DFT results

HSE06 hybrid DFT run on IrPtSi in F-43m, (110) surface, 11.9 Å film finished: average DOS within approximately ±0.2 eV of the Fermi level = 0.313 states/eV per atom
optB88-vdW run on monoclinic tin silicide SnSi6 in C2/m, No. 12, V_Si^{0} center (site 2 of 6), 42-atom simulation cell, Sn-rich chemical potentials (remark: doubtful: it includes the strain energy of another functional's geometry) finished: formation enthalpy = 2.6 eV